Simulation summary

The C_N defect in trigonal Mo1 N2 Ti1 (space group P-3m1) (1 in 18) was studied in PBEsol, where its substitutional energy equals 2.09 eV.
The Vac_H[0] defect in a sheet of Br1 H1 I1 Y1 (36-atom cell) was studied in r2SCAN+rVV10, where its total magnetic moment per cell equals 1 μ_B.
N substituting for O (site 1 of 2) in LiBC2O4F2 (space group Cmcm) (1 in 16) was studied in HSE06, where its computed width of the largest electronic gap close to EF equals 3.941 eV, its computed highest occupied to lowest unoccupied eigenvalue gap equals 3.941 eV, its total magnetic moment per cell equals 1 μ_B and its maximum site-projected spin moment equals 0.450 μ_B.
Within SCAN, alpha-Li2O(110) surface (11.3 Å film) is found to have a valence band maximum below the vacuum level of 5.20 eV.
Within AM05, rhombohedral Al2 Cu3(10-11) surface (space group R-3m) (9.3 Å film) is found to have a WF of 4.15 eV.
monoclinic Sc3 Te4(001) surface (space group C2/m) (12.6 Å film) was studied in PBEsol, where its γ_surf equals 1.01 J/m².
The (11-20) surface of ScIn2N3 (space group P3m1) (5.2 Å film) was studied in HSE06, where its γ_surf equals 1.57 J/m².
triclinic H1 K1 Sn1 (space group P-1) was studied in r2SCAN, where its computed width of the largest electronic gap close to EF equals 0.704 eV and its computed highest occupied to lowest unoccupied eigenvalue gap equals 0.704 eV.
The Cu_Ca defect in tetragonal ordered Sr0.8Ca0.2O (space group I4/m) (1 in 4) was studied in r2SCAN+D3(BJ)-ATM, where its total magnetic moment per cell equals 1 μ_B and its maximum site-projected spin moment equals 0.611 μ_B.
Within r2SCAN, rhombohedral In2 O6 Sn1 Sr1(11-20) surface (space group R-3) (8.3 Å film) is found to have a valence band maximum below the vacuum level of 6.68 eV.
Within LDA, Y8Bi3SbTe4 (space group R-3m) is found to have a D(E) averaged from about 0.4 eV below to about 0.4 eV above EF of 0.423 states/eV per atom.
NbV2Mo (space group P4/mmm) was studied in HSE06, where its D(E) averaged from about 0.4 eV below to about 0.4 eV above EF equals 1.067 states/eV per atom.
Within PBEsol, monoclinic Fe3 Ir8(100) surface (space group C2/m) (12.2 Å film) is found to have a WF of 5.14 eV.
hexagonal C2 N2 Nb1 Zr3(11-20) surface (space group P-6m2) (7.9 Å film) was studied in HSE06, where its WF equals 3.63 eV.
Within HSE06, monoclinic Co1 Si1 Zr1(010) surface (space group P2_1/m) (7.5 Å film) is found to have a WF of 4.25 eV.
The (010) surface of TiMo11 (space group Cmmm) (6.6 Å film) was studied in r2SCAN, where its D(E) averaged from about 0.2 eV below to about 0.2 eV above EF equals 0.980 states/eV per atom.
Within r2SCAN+SOC, the In_Hg defect (site 2 of 2) in orthorhombic Cd1 Hg3 Te8 Zn4 (space group Pmm2) (1 in 6) is found to have a computed width of the largest electronic gap close to EF of 0.338 eV and a computed highest occupied to lowest unoccupied eigenvalue gap of 0.000 eV.
Within SevenNet-0 (machine-learned potential), hexagonal Cu3 Si1(0001) surface (space group P6_3/mmc) (10.2 Å film) is found to have a γ_surf of 0.92 J/m².
The (10-10) surface of Sc2PdGa3 (space group P63/mmc) (13.7 Å film) was studied in PBEsol, where its WF equals 3.58 eV.
Within HISS, orthorhombic Al6 Co5 Fe1(010) surface (space group Cmmm) (6.0 Å film) is found to have a net magnetization of 0.78 Bohr magnetons per atom.
The Vac_As[0] defect in monoclinic Ag1 As1 Ge1 O5 (space group C2/c) (32-atom cell) was studied in r2SCAN (remark: doubtful), where its total magnetic moment per cell equals 1 μ_B.
Cu substituting for Ir in IrSb (space group P63/mmc) (1 in 24) was studied in r2SCAN, where its D(E) averaged from about 0.4 eV below to about 0.4 eV above EF equals 0.446 states/eV per atom.
tetragonal Al4 Co1 Ir5(110) surface (space group P4/mmm) (4.2 Å film) was studied in r2SCAN, where its computed electronic band gap equals 0.00 eV.
The Mn_Zn[0] defect in tetragonal Fe2 Mn1 N1 Zn1 (space group P4/mmm) (30-atom cell, from the pure elements) was studied in r2SCAN, where its defect formation energy equals 0.26 eV.